Computed values

[ωB97M-V//ωB97X-D3(BJ)] gaseous ZrCl2(NMe2), name: dichloro(dimethylamido)zirconium (remark: not checked against measurements): vertical ionization energy = 6.93 eV, adiabatic ionization energy = 6.82 eV, vertical electron affinity = 0.71 eV, adiabatic electron affinity = 0.83 eV, anion vertical detachment energy = 0.86 eV
[r2SCAN molecular dynamics] alumina (Al₂O₃), O primary knock-on atom (PKA), corundum-type, single 35.7 eV recoil event in a cell of 190 atoms at 0 K, primary knock-on atom bonded to 4 Al, launched ~3° off [0001] and 49° off the vector to a bonded neighbour, aimed to miss the O atom 4.3 Å ahead by 0.3 Å: potential energy over the perfect crystal's (at 2.74 fs) = 2.82 eV, potential energy over the perfect crystal's (at 3.88 fs) = 5.33 eV, potential energy over the perfect crystal's (at 5.69 fs) = 9.92 eV, potential energy over the perfect crystal's (at 8.42 fs) = 15.59 eV, potential energy over the perfect crystal's (at 12.56 fs) = 17.49 eV, potential energy over the perfect crystal's (at 18.56 fs) = 21.99 eV
[RPBE//rev-vdW-DF2] CH₂N* dissociation to HCN* + H* at the (0001) surface of ruthenium: activation barrier from the adsorbed reactant = 0.99 eV
[rev-vdW-DF2] the reaction HCO* → CO* + H* on Mo(321) (remark: not checked against measurements): reaction energy (each species adsorbed separately) = -0.43 eV
[scalar-relativistic LDA] zinc–ruthenium neutral-atom pair in isolation, zero of energy at infinitely separated atoms, lowest electronic state obtained (remark: not checked against measurements): interaction energy (0.7 Å apart) = 585.6 eV, interaction energy (0.8 Å apart) = 343.6 eV, interaction energy (0.9 Å apart) = 210.3 eV, interaction energy (1 Å apart) = 130.9 eV, interaction energy (1.1 Å apart) = 81.69 eV, interaction energy (1.2 Å apart) = 51.05 eV
[r²SCAN] In-Ga-Zn oxide (amorphous, 1:3:6 metal atomic ratio), Zn atom (bonded to 4 O; 3.46 Å from the defect) at an O vacancy holding two H (charge 0; as two H on metals; the missing O was bonded to 1 In, 1 Ga and 1 Zn; nearest metals Ga at 2.2 Å, Zn at 2.2 Å, In at 2.3 Å, Zn at 3.3 Å and Zn at 3.5 Å) (remark: such values missed their lab check; a learned potential made the glass): quadrupole coupling C_Q of ⁶⁷Zn = -18.5 MHz, field-gradient asymmetry η = 0.33
[r2SCAN-D4//ωB97X-D3(BJ)] reactant-complex minimum on the gas-phase potential energy surface for C₆H₅NH₂ + SiCl(OSiH₃)₃ → HCl + Si(OSiH₃)₃(NHC₆H₅), singlet; second reactant: a molecular model of a chloride; surface modeled: silica (remark: not checked against measurements): enthalpy at 298 K relative to the separated reactants = -25.1 kJ/mol
[r²SCAN] In-Ga-Zn oxide (amorphous, 2:1:3 metal atomic ratio), O atom (neighbours Ga at 1.92 Å (which has 5 O), Zn at 1.98 Å (5 O), Zn at 1.98 Å (4 O), Ga at 2.14 Å (4 O); 2.7 Å from the defect) at an O vacancy (charge 0; the missing O was bonded to 1 In, 1 Ga and 2 Zn; nearest metals Ga at 1.7 Å, In at 1.9 Å, Zn at 2.0 Å, Zn at 2.6 Å and Ga at 2.8 Å) (remark: such values missed their lab check; a learned potential made the glass; it may ionize in a larger cell): quadrupole coupling C_Q of ¹⁷O = 2.88 MHz, field-gradient asymmetry η = 0.20
[HSE06-D3(BJ)//r2SCAN+rVV10] AlN(0001) surface terminated by NH₂ on three quarters of the top Al and by NH₃ on the remaining quarter, reaction N-H* + MoOF4 → N-MoOF3* + HF, 1.00 nm² of surface per supercell (remark: r2SCAN+rVV10 missed its lab check on barriers; an unconfirmed saddle; includes a surface proton's move; other bonds change too; the polar slab has an unscreened field; the saddle may be that of another motion): activation barrier (from the adsorbed state) = 0.61 eV
[r2SCAN+rVV10] phosphosilicate glass (P/Si molar ratio 0.125, simulated as Si₃₂P₄O₇₄), reaction P-O + HCl → P-Cl + H-O of one molecule with one P-O bond, one typical site, d(P–O) = 1.57 Å, ∠P–O–Si = 134°, attacked P coordination 4 O, leaving O coordination 1 P + 1 Si (remark: this method missed its lab check on reaction energies; the glass is a bond-switching model): reaction energy (from the free gas and the empty glass, negative if favourable) = 0.43 eV
[optB88-vdW//rev-vdW-DF2] breakdown of CH₃N(CH)NH₂ already adsorbed on nickel (111) into CH₃NCH* and NH₂* (remark: not checked against measurements): reaction energy (each species adsorbed separately) = -1.41 eV
[r2SCAN+rVV10] a free-standing (110) film of 7 cation layers cut from rock salt (Fm-3m) GaN, bare (remark: this method missed its lab check; it may have no barrier to the lower form; only metastable): change from the bulk in the spacing between cation layers 1 and 2 (counted from the surface, mean of both faces) = -12.3 %, change from the bulk in the spacing between cation layers 2 and 3 (counted from the surface, mean of both faces) = 8.4 %, change from the bulk in the spacing between cation layers 3 and 4 (counted from the surface, mean of both faces) = -1.9 %
[r2SCAN on r2SCAN+rVV10 geometries] free-standing rutile (P42/mnm) TiO₂(100) slab with 6 cation layers, equilibrium in-plane lattice, per-area values based on the as-cut area, adsorbate-free (remark: not checked against measurements): surface energy (mean of both faces) = 0.89 J/m², magnitude of the difference between its faces' vacuum levels = 0.01 eV
[r2SCAN+rVV10] antiparallel two-layer stack with HfS₂ below, SnS₂ above and atomic planes ordered AbC AcB from the bottom up, stacking listed bottom to top, anions in uppercase, layers strained to a common in-plane lattice constant (remark: not checked against measurements): valence band maximum relative to the vacuum above (at Γ) = -6.750 eV, share of the valence band maximum on layer 1 from the bottom = 99 %, share of the valence band maximum on layer 2 from the bottom = 1 %, conduction band minimum relative to the vacuum above (at M) = -5.160 eV, share of the conduction band minimum on layer 1 from the bottom = 1 %, share of the conduction band minimum on layer 2 from the bottom = 99 %
[ωB97M-V//ωB97X-D3(BJ)] electron-induced loss of a singly charged chlorine cation from gas-phase InCl₃(NH₃) leaving neutral InCl₂(NH₃) and 2 free electrons (remark: not checked against measurements): thermochemical threshold energy at 0 K = 17.01 eV
[DD-RSH-CAM] AlIn₃As₄ [No. 215], substitutional Sb on the In site, ordered alloy: zero phonon line (hole capture at charge +1) = 0.77 eV, relaxation energy (hole capture at charge +1) = 0.20 eV, mean phonon energy (hole capture at charge +1) = 25 meV, lower bound on the Huang Rhys factor (hole capture at charge +1) = 7.7, classical barrier to nonradiative capture (hole capture at charge +1) = 0.43 eV, emission peak if radiative (hole capture at charge +1) = 0.58 eV
[r2SCAN with semicore states] In-Ga-Zn oxide (amorphous, 4:2:3 metal atomic ratio), In atom (bonded to 6 O at 2.11 to 2.34 Å), defect-free quenched configuration #4 (remark: such values missed their lab check, which had only other elements; a learned potential made the glass): quadrupole coupling C_Q of ¹¹⁵In = 109 MHz
[r2SCAN+rVV10] amorphous SiO2, reaction Si-O + H2O → Si-OH + H-O of one molecule with one Si-O bond, at one 1.63 Å bond picked as typical, with the attacked Si bonded to 4 O, and the leaving O to 2 Si at an angle of 142° to the bond, before the molecule comes (remark: a learned potential made the glass): Bader charge of the attacked Si = 3.28 e, Bader charge of the leaving O = -1.63 e
[HSE06 on r2SCAN geometries] amorphous InGaZnO₄ (a-InGaZnO₄), O atom (bonded to 3 In and 1 Zn; 2.62 Å from the defect) at interstitial H (charge -1; as H on metal; nearest metals Zn at 1.7 Å, In at 2.1 Å, Zn at 2.9 Å, Ga at 3.0 Å and In at 3.2 Å) (remark: such values missed their lab check; a learned potential made the glass; usually not the lowest form at this charge; includes a lasting rearrangement of the glass): quadrupole coupling C_Q of ¹⁷O = 2.27 MHz
[ωB97M-V/SMD//B3LYP-D4] the aqueous cleavage of the Si-O bond of SiF3-OSiH3 (a cluster model of SiO2) by HF, 3 further explicit waters, etchant at 1 mol/L, associative path (remark: this method missed its lab check): gas-phase electronic part of the Gibbs energy barrier at 25 °C = -4.3 kJ/mol, continuum solvation part of the Gibbs energy barrier at 25 °C = -17.0 kJ/mol, zero-point part of the Gibbs energy barrier at 25 °C = 3.9 kJ/mol, thermal enthalpy part of the Gibbs energy barrier at 25 °C = -0.6 kJ/mol, entropic (-TΔS) part of the Gibbs energy barrier at 25 °C = 51.7 kJ/mol
[RPBE ΔSCF on r2SCAN+rVV10 geometries] bare RuAl(110) surface, surface Al atom (bonded to 6 Ru and 4 Al, and to I and Hf of the adsorbate; 0.1 Å below the adsorbate-free surface's top heavy atom; one of 2 alike) beside intact adsorbed HfI4, surface coverage 1.00 nm⁻² (remark: its lab check passed, but had no case like this; partly dissociated, with a bond stretched by over 18%; its calibration, in a metal, may not carry over): core-level Al 2p3/2 binding energy (from the Fermi level, calibrated to one measured line) = 72.11 eV
[rev-vdW-DF2//r2SCAN+rVV10] clean copper (111) surface, reaction Ta(NMe2)5 → Ta(NMe2)4* + NMe2* (Ta(NMe2)5 = pentakis(dimethylamido)tantalum) at a full inhibitor layer of acetic acid (bound by AcOH → C2H3O2* + ½ H2; 6.7 per nm²), less one molecule per cell,, 1.48 nm² of surface per supercell (remark: not checked against measurements; a surface atom is drawn up, over an unknown barrier; the inhibitors move aside, over an unknown barrier): reaction energy (from the separated reactants to the adsorbed products) = 2.18 eV
[ωB97M-V//ωB97X-D3(BJ)] the gas-phase dissociative ionization e⁻ + Bi(NH2) → Bi⁺ + NH2 + 2 e⁻ (remark: not checked against measurements; an atom's spin-orbit lowering may be too small): thermochemical threshold energy at 0 K = 9.29 eV
[binary-encounter-Bethe (BEB) theory on Hartree-Fock orbitals with an ωB97M-V threshold] gaseous RuCl(CO)4, name: tetracarbonylchlororuthenium (remark: not checked against measurements; Hartree-Fock's electronic state may differ from DFT's): total electron-impact ionization cross section at 50 eV = 15.4 Å², total electron-impact ionization cross section at 70 eV = 17.1 Å², total electron-impact ionization cross section at 100 eV = 17.4 Å², total electron-impact ionization cross section at 200 eV = 14.7 Å², total electron-impact ionization cross section at 500 eV = 9.11 Å², total electron-impact ionization cross section at 1000 eV = 5.65 Å²
[r2SCAN+rVV10 on rev-vdW-DF2 geometries] bare Cu₂O(111) surface, ordered monolayer of the amine C8H19N (R-NH2 → RNH2*, R = octyl), grafting density 3.23 molecules/nm², 1 per simulation cell (remark: not checked against measurements; a non-stoichiometric surface may be more stable; includes a rearrangement of the surface): reaction energy per molecule (from the uncoated surface and the gas, negative if favourable) = -2.33 eV
[r²SCAN] amorphous In-Ga oxide (In:Ga = 2:1), O atom (bonded to 3 In and 1 Ga; 2.15 Å from the defect) at an O vacancy (charge 0; the missing O was bonded to 1 In and 2 Ga; nearest metals In at 1.7 Å, Ga at 1.8 Å, Ga at 2.5 Å, Ga at 3.3 Å and In at 3.4 Å) (remark: such values missed their lab check; a learned potential made the glass; includes a lasting rearrangement of the glass; the sign means little, as η is near 1): quadrupole coupling C_Q of ¹⁷O = 2.76 MHz, field-gradient asymmetry η = 0.96
[r2SCAN+rVV10//rev-vdW-DF2] net ALD reaction WF₆(g) + 5 SiH₃N(CH₃)₂(g) → WSi₂(s) + 5 H₂(g) + 3 SiF₂(g) + 5 HN(CH₃)₂(g) (remark: this method missed its lab check, putting depositions too far uphill): electronic reaction energy = 0.30 eV, reaction free energy with each gas at 1 bar (200 °C) = -4.02 eV, reaction free energy with each gas at 1 bar (300 °C) = -4.92 eV, reaction free energy with each gas at 1 bar (400 °C) = -5.80 eV
[r²SCAN] titanium carbide (TiC) [No. 225], (110) face, uppermost C in a slab model cut with steps, 15.3 Å thick, lateral cell dimensions 4.33 by 6.12 Å: Bader charge = -1.66 e, shortest C-Ti distance = 2.048 Å
[binary-encounter-Bethe (BEB) theory on Hartree-Fock orbitals with an ωB97M-V threshold] gaseous ZnMe(hfac), name: (hexafluoroacetylacetonato)(methyl)zinc (remark: not checked against measurements): total electron-impact ionization cross section at 100 eV = 19.8 Å², total electron-impact ionization cross section at 200 eV = 18.0 Å², total electron-impact ionization cross section at 500 eV = 11.9 Å², total electron-impact ionization cross section at 1000 eV = 7.66 Å²
[r²SCAN] interstitial H at the Σ5 (310)[001] symmetric tilt grain boundary in L12 Al3Sc, one solute atom per 1.06 nm² (remark: not checked against measurements): Rice-Wang change in the work of separation per solute atom (negative if embrittling) (solute left where the cleavage finds it) = -0.20 eV, change in the work of separation per area (solute left where the cleavage finds it) = -0.03 J/m², free-surface segregation energy from an interstitial site in bulk Al3Sc (negative if bound) (solute left where the cleavage finds it) = -0.93 eV
[HSE] Sn on In's site with added H near the interface of amorphous HfO2 on amorphous In3GaZn2O8, 3.1 Å into the amorphous In3GaZn2O8 from interface 1 (remark: one site in one model; not checked against measurements): binding energy (positive if bound) relative to interstitial H 6.3 Å into the amorphous In3GaZn2O8 (Fermi level at the VBM of amorphous In3GaZn2O8) = -0.32 eV, binding energy (positive if bound) relative to interstitial H 6.3 Å into the amorphous In3GaZn2O8 (Fermi level at mid-gap of amorphous In3GaZn2O8) = -0.32 eV, binding energy (positive if bound) relative to interstitial H 6.3 Å into the amorphous In3GaZn2O8 (Fermi level at the CBM of amorphous In3GaZn2O8) = -0.32 eV
[r2SCAN-D4/SMD//B3LYP-D4] aqueous [BF₂(OH)₂]⁻ → [BF₃(OH)]⁻ conversion by HF with release of H₂O, solutes in molecular (undissociated) form, 1 M in pure water, implicit solvation only (remark: ωB97M-V favors borates' fluorination far too much, to judge by measurements; the continuum hydrates HF too weakly): Gibbs energy of reaction at 25 °C = -53.7 kJ/mol